DFT results

| compound | space group | case | method | remark | result |
|---|---|---|---|---|---|
| ScZrRuGa | P4mm | neutral O interstitial, 32-atom cell | hybrid DFT (HSE06) | - | near-Fermi-level density of states (DOS, window half-width ≈ 0.4 eV) 0.241 states/eV per atom |
| trigonal Y3Rh2NiIn3 | P31m | Lu_{Y} center, 1 out of 9 | rev-vdW-DF2 | - | near-Fermi-level density of states (DOS, window half-width ≈ 0.4 eV) 0.649 states/eV per atom |
| 1T-ZrTe2 | P-3m1 | - | HSE12 | - | near-Fermi-level density of states (DOS, window half-width ≈ 0.4 eV) 0.120 states/eV per atom |
| rhombohedral In6Al7 | R-3m | Pb_{In} center (16-fold site), 1 out of 24 | DFT (PBEsol) | doubtful | near-Fermi-level density of states (DOS, window half-width ≈ 0.4 eV) 0.423 states/eV per atom |
| cubic W6IrCo | Pm-3 | V_{Co}[0] center, supercell size: 32 atoms | DFT (PBEsol) | - | near-Fermi-level density of states (DOS, window half-width ≈ 0.4 eV) 1.053 states/eV per atom; net spin magnetisation per cell 0.000 μ_B; max. atomic spin moment m_s 0.000 μ_B |
| hexagonal YNiP | P63/mmc | C_{i}[0] center, supercell size: 36 atoms | DFT (PBEsol) | - | near-Fermi-level density of states (DOS, window half-width ≈ 0.4 eV) 0.471 states/eV per atom |
| cubic PtPS | P213 | - | DFT (PBEsol) | - | near-Fermi-level density of states (DOS, window half-width ≈ 0.4 eV) 0.475 states/eV per atom |
| C40 TaGe2 | P6422 | - | hybrid DFT (HSE06) | - | near-Fermi-level density of states (DOS, window half-width ≈ 0.4 eV) 0.263 states/eV per atom; Voigt–Reuss–Hill shear modulus 122.6 GPa; E_VRH 296.3 GPa; C11 309.0 GPa; C12 80.39 GPa; C13 80.13 GPa |
| rhombohedral Sr2Al3Sn | R-3m | - | optB88-vdW | - | near-Fermi-level density of states (DOS, window half-width ≈ 0.4 eV) 0.422 states/eV per atom |
| monoclinic Pt4Zn3Ga | C2/m | - | HSE03 | - | near-Fermi-level density of states (DOS, window half-width ≈ 0.4 eV) 0.185 states/eV per atom |
| Ti2GaC MAX phase | P63/mmc | - | hybrid DFT (HSE06) | - | near-Fermi-level density of states (DOS, window half-width ≈ 0.4 eV) 0.260 states/eV per atom |
| cubic ScWCr4 | F-43m | Mo_{W} center, x_Mo = 25% | AM05 | - | near-Fermi-level density of states (DOS, window half-width ≈ 0.4 eV) 0.791 states/eV per atom |
| rhombohedral Hf5NbN6 | R32 | - | hybrid DFT (HSE06) | - | near-Fermi-level density of states (DOS, window half-width ≈ 0.4 eV) 0.223 states/eV per atom; Voigt–Reuss–Hill shear modulus 178.6 GPa; E_VRH 444.3 GPa; C11 574.5 GPa; C12 155.8 GPa; C13 135.4 GPa |
| tetragonal Zr2Sb | I4/mmm | V_{Zr}[0] center (8-fold site), supercell size: 30 atoms | hybrid DFT (HSE06) | - | near-Fermi-level density of states (DOS, window half-width ≈ 0.4 eV) 0.572 states/eV per atom |
| ScNi5Ga7 | C2 | neutral Ni vacancy (next to 6 Ga and 4 Ni), 26-atom cell | hybrid DFT (HSE06) | doubtful: the average over energy may be far from the value at the Fermi level itself, and can even change the other way | near-Fermi-level density of states (DOS, window half-width ≈ 0.4 eV) 0.364 states/eV per atom |
| tetragonal Y5Pd4Ga | P4/mmm | V_{Y}[0] center (site 1 of 3), supercell size: 40 atoms | SG4 | - | near-Fermi-level density of states (DOS, window half-width ≈ 0.4 eV) 0.615 states/eV per atom |
| NiAs-type AlAs | P63/mmc | Hg substituting for Al, 1 in 18 | hybrid DFT (HSE06) | - | near-Fermi-level density of states (DOS, window half-width ≈ 0.4 eV) 0.166 states/eV per atom |
| hexagonal ScPt2Zn | P63/mmc | Sc_{i}[0] center, supercell size: 32 atoms | optB88-vdW | - | near-Fermi-level density of states (DOS, window half-width ≈ 0.4 eV) 0.411 states/eV per atom |
| cubic Zr4Ru7Si6 | Im-3m | Ti_{Zr} center, 1 out of 8 | HSEsol | - | near-Fermi-level density of states (DOS, window half-width ≈ 0.4 eV) 0.320 states/eV per atom |
| hexagonal Zr6CoSn2 | P-62m | V_{Zr}[0] center (13-fold site), supercell size: 27 atoms | DFT-LDA | - | near-Fermi-level density of states (DOS, window half-width ≈ 0.4 eV) 1.042 states/eV per atom |
| MgLa3In12 | P4/mmm | - | r²SCAN+D3(BJ)-ATM | - | near-Fermi-level density of states (DOS, window half-width ≈ 0.4 eV) 0.406 states/eV per atom |
| tetragonal HfZrAu2 | P4mm | V_{Hf}[0] center, supercell size: 32 atoms | DFT (r2SCAN) | - | near-Fermi-level density of states (DOS, window half-width ≈ 0.4 eV) 0.580 states/eV per atom |
| HfPtSi | P21/m | neutral Pt vacancy (next to 6 Hf, 2 Pt and 4 Si), 36-atom cell | DFT (PBEsol) | - | near-Fermi-level density of states (DOS, window half-width ≈ 0.4 eV) 0.322 states/eV per atom |
| CaMo6S8 | R-3 | I substituting for S (next to 1 Ca and 3 Mo), 6.25% I | vdW-DF3-opt2 | - | near-Fermi-level density of states (DOS, window half-width ≈ 0.4 eV) 0.488 states/eV per atom |
| Ti2InN MAX phase | - | Cr_{Ti} center, 1 out of 16 | HISS | - | near-Fermi-level density of states (DOS, window half-width ≈ 0.4 eV) 0.266 states/eV per atom; spin polarisation near the Fermi level 0.47 %; net spin magnetisation per cell 0.976 μ_B; max. atomic spin moment m_s 2.924 μ_B |
| tetragonal Sc4ZrN4 | I4/m | - | DFT (PBEsol) | - | near-Fermi-level density of states (DOS, window half-width ≈ 0.4 eV) 0.345 states/eV per atom |
| tetragonal YPdAl5 | P4/mmm | - | SCAN | - | near-Fermi-level density of states (DOS, window half-width ≈ 0.4 eV) 0.299 states/eV per atom |
| HfZrN2 | P-6m2 | Ta substituting for Hf, 25% Ta | WC | - | near-Fermi-level density of states (DOS, window half-width ≈ 0.4 eV) 0.294 states/eV per atom |
| trigonal SrCaZn2Sn2 | P3m1 | Ba_{Sr} center, 1 out of 4 | DFT (PBEsol) | - | near-Fermi-level density of states (DOS, window half-width ≈ 0.4 eV) 0.207 states/eV per atom |
| VCr2Mn3 | P4/mmm | Co substituting for Cr, 1 in 8 | DFT (r2SCAN) | doubtful: the cells may be in different spin or electronic states, so their differences needn't come from the stated change | near-Fermi-level density of states (DOS, window half-width ≈ 0.4 eV) 0.457 states/eV per atom |
| orthorhombic Mo3VTe8 | Pmm2 | Bi_{Te} center (site 2 of 4), 1 out of 16 | v2-sregTM | - | near-Fermi-level density of states (DOS, window half-width ≈ 0.4 eV) 0.541 states/eV per atom; spin polarisation near the Fermi level -9.02 %; net spin magnetisation per cell 1.295 μ_B; max. atomic spin moment m_s 0.829 μ_B |
| monoclinic Ti5Co2 | C2/c | Co_{Ti}[0] center (13-fold site), supercell size: 28 atoms | BEEF-vdW | doubtful: the average over energy may be far from the value at the Fermi level itself, and can even change the other way | near-Fermi-level density of states (DOS, window half-width ≈ 0.4 eV) 1.100 states/eV per atom |